Formula; Theory; Remark; Result
hexagonal Ti2GaC (0001) contact to monoclinic Nb2O5 (100); r2SCAN+rVV10 with HSE06 band edges; this method failed a lab check: a barrier's change between two metals on one substrate; "Schottky barrier to the conduction band 0.337 eV; Schottky barrier to the valence band 3.77 eV"
amorphous Zr1O1.71N0.19 on 4H-SiC; r2SCAN with hybrid band edges; "a learned potential made the glass; this method failed a lab check: barrier for electrons"; electron injection barrier 0.0140 eV
hexagonal Ti3Se4 (10-10) contact to tetragonal Ga2AsP (100) [zincblende (110)]; r2SCAN+rVV10 with HSE06 band edges; this method failed a lab check: a barrier's change between two metals on one substrate; "Schottky barrier to the conduction band 0.967 eV; Schottky barrier to the valence band 0.793 eV"
Bi (0001) on top of corundum-structured Al2O3 (0001); r2SCAN+rVV10 with HSE06 band edges; -; Schottky barrier to the conduction band 5.16 eV
Cd (10-10)/1L-PtSe2 junction; r2SCAN+rVV10 with HSE06 band edges; this method failed a lab check: a barrier's change between two contacts, against spectra; "Schottky barrier to the conduction band 0.714 eV; Schottky barrier to the valence band 1.03 eV"
Ni (111) on top of LaInO3 (100); r2SCAN+rVV10 with HSE06 band edges; -; Schottky barrier to the conduction band 1.64 eV
fcc Pt (111) contact to orthorhombic GeF2 (101); r2SCAN+rVV10 with HSE06 band edges; this method failed a lab check: a barrier's change between two metals on one substrate; "Schottky barrier to the conduction band 2.62 eV; Schottky barrier to the valence band 2.52 eV"
cubic Fe (110) contact to cubic SrZrO3 (110); r2SCAN+rVV10 with HSE06 band edges; this method failed a lab check: a barrier's change between two metals on one substrate; "Schottky barrier to the conduction band 0.802 eV; Schottky barrier to the valence band 4.05 eV"
trigonal Ti6O (10-10) contact to hexagonal GaN (10-10); r2SCAN+rVV10 with HSE06 band edges; this method failed a lab check: a barrier's change between two metals on one substrate; "Schottky barrier to the conduction band 0.540 eV; Schottky barrier to the valence band 2.66 eV"
B2 HoMg (100) contact to chalcopyrite AgAlTe2 (101); r2SCAN+rVV10 with HSE06 band edges; "this method failed a lab check: a barrier's change between two metals on one substrate; 4f levels left out"; "Schottky barrier to the conduction band 0.483 eV; Schottky barrier to the valence band 1.48 eV"
Fm-3m Pt(100) on Pm-3m KNiF3(100); r2SCAN+rVV10 with HSE06 band edges; this method failed a lab check: a barrier's change between two metals on one substrate; "Schottky barrier to the conduction band 3.57 eV; Schottky barrier to the valence band 2.67 eV"
hexagonal Mo2GaC (0001) contact to rhombohedral Th3N4 (0001); r2SCAN+rVV10 with HSE06 band edges; this method failed a lab check: a barrier's change between two metals on one substrate; "Schottky barrier to the conduction band 0.472 eV; Schottky barrier to the valence band 1.76 eV"